Nb (Im-3m, cubic), migration of the Pd interstitial
functional: r²SCAN
Bader charge of Pd (at the transition state): -1.44 e
magnetic moment of Pd (at the transition state): 0 μB
relaxation volume (at the transition state): 24.7 Å³
shortest Pd-Nb distance (at the transition state): 2.39 Å

wet-etch cleavage of the Si-C bond of SiF3-C2H5 by HF in water (cluster stand-in for an as-deposited or plasma-exposed low-k film), 1 M etchant, 3 more waters treated explicitly, associative channel
functional: ωB97M-V/C-PCM//B3LYP-D4
remark: this method missed its lab check
Gibbs energy barrier at 25 °C (largest rise from the reactants or any minimum reached first): 144.8 kJ/mol
log10 of the Eyring rate per bond in s⁻¹ (25 °C, 1 mol/L of etchant): -12.6

Ga-Zn-O in the amorphous phase (Ga:Zn at. ratio 1:2), O atom (bonded to 4 Zn; 3.81 Å from the defect) at an O vacancy (charge +2; the missing O was bonded to 1 Ga and 2 Zn; nearest metals Zn at 2.4 Å, Ga at 2.4 Å, Zn at 3.0 Å, Zn at 3.2 Å and Zn at 3.5 Å)
functional: r²SCAN
remark: such values missed their lab check; a learned potential made the glass
quadrupole coupling C_Q of ¹⁷O: 4.50 MHz
field-gradient asymmetry η: 0.55

cubic diamond (C), B_C-Mg_C, charge -1, C3v symmetry, local vibrational mode: the only one, 2-fold degenerate
functional: HSE06 at r2SCAN's lattice
harmonic wavenumber: 1419 cm-1

reaction Si3H8* → SiH3SiH2SiH2* + H* on Ru/Si-terminated CsCl-type RuSi(110) precovered with 14.4 Si per nm², supercell area of 0.97 nm²
functional: r2SCAN+rVV10//rev-vdW-DF2
remark: the same calculation in rev-vdW-DF2 missed its lab check on clean surfaces' barriers; the surface itself rearranges
reverse activation barrier from the separately adsorbed products: 1.15 eV

bare Mo(110), one impact of a neutral 35 eV Ar atom, incident along the normal, aimed at a point 0.1 Å from the middle of the widest gap between the top atoms, on a line that passes 1.56 Å from Mo at the top and 1.72 Å from Mo at the top, slab at 0 K
functional: r2SCAN molecular dynamics
remark: not checked against measurements; one trajectory, not a mean
number of the slab's bonds left broken: 0.00

2H-WSe2 (P63/mmc) with a substitutional Mn_W density of 6.7×10²⁰ cm⁻³ (4.17% of the W sublattice), bulk, neutral dopants in a periodic supercell, pristine r2SCAN+rVV10 lattice constants, C2v site symmetry, SOC neglected
functional: LAK on r2SCAN+rVV10 geometries
remark: not checked against measurements; another form is close in energy, and other methods may prefer it
magnetic moment per dopant: 1 μB
magnetic moment on Mn: 2.66 μB
magnetic moment on Mn's neighbors: -0.48 μB

Si–N scission of a water-solvated silicon nitride cluster (SiF3-NHSi(NH2)3) by HF in combination with the H3O⁺ cation, associative mechanism, 3 additional explicit waters, preformed etchant complex at 1 mol/L
functional: ωB97M-V/SMD//B3LYP-D4
remark: this method missed its lab check
electronic energy of the reactant complex relative to the separated reactants: -94.2 kJ/mol
electronic energy of the first transition state relative to the separated reactants (Si-F forms and 2 H transfers): -90.5 kJ/mol
electronic energy of the first intermediate relative to the separated reactants (adduct): -161.1 kJ/mol
electronic energy of the second transition state relative to the separated reactants (H transfer): -110.3 kJ/mol
electronic energy of the second intermediate relative to the separated reactants (adduct): -140.0 kJ/mol
electronic energy of the third transition state relative to the separated reactants (Si-O forms): -130.3 kJ/mol

LiTaO3 (R3c, rhombohedral), LiNbO3-type, equibiaxial tensile strain in the (0001) plane, relaxed along the plane normal
functional: RPBE
remark: the structure may change to another form before the highest stress; past the first instability in r2SCAN
mean in-plane true stress (at 9% biaxial strain): 8.23 GPa
mean in-plane true stress (at 9.5% biaxial strain): 8.37 GPa
mean in-plane true stress (at 10% biaxial strain): 8.85 GPa
mean in-plane true stress (at 10.2% biaxial strain): 9.38 GPa
mean in-plane true stress (at 10.5% biaxial strain): 9.90 GPa
mean in-plane true stress (at 11% biaxial strain): 11.0 GPa

O grain boundary diffusion along the Σ9 (221)[1-10] symmetric tilt boundary in fcc Au
functional: GGA-PBEsol
remark: the same calculation in r2SCAN missed its lab check
segregation energy from its most stable site in bulk Au (negative if bound): -0.55 eV

dication [Ga(C6H8N3O2)(H2O)3]²⁺ in water, octahedral, singlet, ligand bound by 1 amine N, 1 carboxyl O and 1 ring N, protonated at ring N; ligand, in any protonation state: L-histidinate
functional: B3LYP-D4/C-PCM with no outer waters
highest harmonic wavenumber: 3791 cm-1

Pd (Fm-3m), F migration by the interstitial mechanism, under 1 bar each of HF and H2, as if the solution stayed dilute and no compound formed
functional: PBEsol + harmonic transition-state theory on rescaled r2SCAN geometries and vibrations
remark: not checked against measurements; run without spin, though r2SCAN would give the crystal moments
log10 of the permeability in atoms/(m s) (100 °C): -46.1
log10 of the permeability in atoms/(m s) (400 °C): -17.3
log10 of the permeability in atoms/(m s) (800 °C): -3.9

bare (110) face of GaP, reaction Bi(CH3)3(g) → Bi(CH3)2* + CH3* (dissociative adsorption; Bi(CH3)2 goes to the P atom and CH3 to the Ga atom) at two bonded surface atoms (bare Ga and bare P), cell area 1.25 nm²
functional: HSE06-D3(BJ)//r2SCAN+rVV10
remark: its k-points omit Γ, so the gap may be too wide
computed gap of the thin slab with its surface states (before the step): 2.34 eV
highest occupied level of the slab (before the step, relative to vacuum): -6.03 eV
lowest unoccupied level of the slab (before the step, relative to vacuum): -3.69 eV
computed gap of the thin slab with its surface states (at the transition state): 1.73 eV
computed gap of the thin slab with its surface states (with the products adsorbed): 2.34 eV

Co (P6_3/mmc, hexagonal), under (10-10)[-12-10] shear, all other stress components relaxed
functional: GGA-PBEsol
strain energy (at 17.5% shear strain): 76.0 meV/atom

monoclinic HfO2 (P2_1/c, monoclinic), W_Hf-V_O, oxygen site having 3 hafnium neighbours, mean distance 2.08 Å, excess of spin-up over spin-down worth 2 μB at charge 0 and 3 μB at charge -1, charge 0 relaxed to a metastable form
functional: HISS
mass-weighted displacement ΔQ between the charge states (0/-1): 2.20 amu^½ Å
largest displacement of an atom between the charge states (0/-1): 0.16 Å

N2O adsorbed on Rh(111) precovered with 1.9 (Cp) per nm², 1.57 nm² cell
functional: rev-vdW-DF2
remark: this method missed its lab check on clean surfaces
adsorption energy (negative if bound): -0.76 eV

β-Si3N4(0001) with 6.0 NH2 and 6.0 NH per nm², after adding 5.3 HCl per nm², one impact of a neutral 25 eV Ar atom, incident along the normal, aimed at a point 0.1 Å from the highest Si atom, on a line that passes 1.22 Å from H 4.1 Å above the top and 0.33 Å from H 3.1 Å above the top, slab at 0 K, at the moment of the greatest force on the projectile
functional: r²SCAN
remark: not checked against measurements; one trajectory, not a mean
potential energy (relative to the slab at rest and the projectile far away): 5.97 eV

beta-Ga2O3, point defect S_O, charge +1, spin 1/2, on the O site with 3 Ga at a mean 1.91 Å, about C1 symmetry, nucleus: O with 3 Ga at 1.85 to 1.92 Å, 3.24 Å from the atom with the most spin
functional: PBEsol on HSE06 geometries
remark: this charge is never the stable one
isotropic ¹⁷O hyperfine coupling a: -8.69 MHz
axial ¹⁷O hyperfine coupling b (A∥ = a + 2b): -5.40 MHz
quadrupole coupling eQVzz/h of ¹⁷O: 6.72 MHz
net spin on the atom (in its Voronoi cell): 0.035 electrons

Cu (Fm-3m), Zr-F pair (Zr on Cu's site and F on Cu's site), 108-site supercell
functional: r²SCAN
remark: not checked against measurements; the interaction reaches far, so further shells and periodic images may matter; only an order of magnitude, with no vibrational entropy
log10 of the equilibrium pairing constant (the pairs' concentration over the product of the lone atoms', all per host atom, in dilute solution at 100 °C): 13.3
log10 of the equilibrium pairing constant (the pairs' concentration over the product of the lone atoms', all per host atom, in dilute solution at 400 °C): 7.4

reaction Ni(CH2CHCH2)(Cp)* → Ni(CH2CHCH2)* + (Cp)* on Ni-terminated δ-Ni2Si(100) (axes b < a < c) precovered with 4.8 I per nm², supercell area of 1.05 nm²
functional: harmonic transition-state theory on optB88-vdW//rev-vdW-DF2
remark: the same calculation in rev-vdW-DF2 missed its lab check on clean surfaces' barriers; the layer rearranges into a higher form than its reference, and a lower one may exist; may be too fast, as any rise to the separated fragments isn't counted
log10 of the forward rate constant in s⁻¹ (200 °C): 0.1
log10 of the forward rate constant in s⁻¹ (300 °C): 2.1
log10 of the forward rate constant in s⁻¹ (400 °C): 3.4
log10 of the reaction probability per collision from the gas (300 °C, if the layer doesn't block it): -6.8

reaction 14 Mo2N(s) + Mo(CO)6(g) → 6 Mo2C(s) + 3 MoO2(s) + 14 MoN(s)
functional: RPBE//rev-vdW-DF2
remark: this method missed its lab check, putting depositions too far uphill
electronic reaction energy: -7.89 eV
reaction free energy with each gas at 1 bar (200 °C): -5.29 eV
reaction free energy with each gas at 1 bar (300 °C): -4.72 eV
reaction free energy with each gas at 1 bar (400 °C): -4.14 eV

ZnEt2 adsorbed on Pt(111), with a quarter layer of O in fcc hollows (2×2), adsorbed as the whole molecule, 0.94 per square nanometre
functional: vdW-DF2
remark: not checked against measurements; at best metastable, as a reacted form is lower in r2SCAN+rVV10
adsorption energy (negative if bound): -0.71 eV

(110) face of In0.5Ga0.5As with no adsorbed species, recoil ejection of Ga from the surface, Ga held by 3 Ga-As bonds to the surface, 0.84 Å below the outermost atom, knocked at 50° to the outward normal with a random open azimuth, 11.49 eV recoil, single trajectory, 1.46 nm² slab cell, 0 K
functional: r2SCAN molecular dynamics
force pulling the Ga back (at 117.13 fs): 1.16 eV/Å
force pulling the Ga back (at 137.31 fs): 1.23 eV/Å
force pulling the Ga back (at 164.89 fs): 0.78 eV/Å
force pulling the Ga back (at 193.82 fs): 0.25 eV/Å

dissociation of adsorbed Co(CH2CHCH2)(CO)3 into adsorbed Co(CH2CHCH)(CO)3 and H on the I-covered, Si-terminated CoSi2(111) surface (6.1 I nm⁻²), supercell area of 1.49 nm²
functional: rev-vdW-DF2
remark: the barrier may be far too high, as the path may not begin at the reactant's lowest pose; the layer rearranges into a higher form than its reference, and a lower one may exist; the search may have missed a lower arrangement of the layer
C-H distance in the transition state (breaking bond): 1.38 Å
magnitude of the transition state's imaginary frequency (rigid slab): 504 cm-1
net Bader charge on the adsorbate in the transition state: -0.90 e
zero-point correction to the forward barrier: -0.20 eV